Computed values

| compound | system | functional | remark | binding energy (positive if bound) relative to 2 separate atoms of interstitial H 8.4 Å into the Si (Fermi level at the CBM of Si) [eV] |
|---|---|---|---|---|
| V_Si with 2 H atoms added, near the interface of Si2N2O on Si(001) | 3.5 Å from interface 1 on the Si side | HSE06 | one site in one model; includes a wider rearrangement of the stack; a broken-symmetry spin state; not checked against measurements | 4.74 |